Calculated properties

Crystal	Symmetry	Case	Method	Work function Φ [eV]
Pt5PdCu6	P2/m	(001) surface, 19.5 Å film	vdW-DF2	5.61
Al$_{3}$Ni$_{2}$CoZr$_{3}$	-	(10-10)-cut slab, slab thickness of about 12 Å, surface indexed in the ordered cell	PBEsol	3.79
AlNi$_{5}$	P-62m	(10-10) facet, 7.4 Å thick	LDA	4.38
Al$_{5}$Fe$_{2}$Ti	I4/mmm	(100) facet, 9.8 Å thick	r2SCAN	4.41
VPd2	-	(100) film, about 12 Å thick, with Pt for the outermost Pd	PBEsol	4.89
Zn$_{3}$Pd$_{2}$PtZr$_{3}$	P-62m	(10-10) facet, 18.5 Å thick	MGGAC	3.98
Pd$_{2}$PtGe$_{4}$	R-3m	(11-20) facet, 7.9 Å thick	HSE06	4.66
AlY$_{3}$N	Cmcm	(110) facet, 10.2 Å thick	PBEsol	2.75
TaCaBa$_{2}$O$_{6}$	C2/m	(010) facet, 8.9 Å thick	r2SCAN	5.85
La3RhSe2	-	(001) film, about 9 Å thick (on the ordered crystal's own axes)	LDA	3.05
Ti$_{2}$MgC	R-3m	(11-20) facet, 6.1 Å thick	r2SCAN+D3(BJ)	3.32
InCo$_{2}$Nb$_{2}$	P4/mbm	(101) facet, 8.4 Å thick	PBEsol	3.96